DFT results

According to r2SCAN ΔSCF on r2SCAN+rVV10 geometries, a surface O atom (bonded to Hf, and to Mo of the adsorbate; 0.7 Å above the adsorbate-free surface's top heavy atom) beside reacted MoF6 (split into F5Mo (on O) and F (on Hf)) on aminated monoclinic HfO2(001) slab with 3.8 NH2 and 3.8 OH per nm², both in bridge sites (at a coverage of 0.95/nm²) (remark: its lab check passed, but had no case like this; the surface is metastable, as it has a lower form; other products may be lower) has an O 1s BE shift from the substrate line (initial-state part only) of 1.19 eV.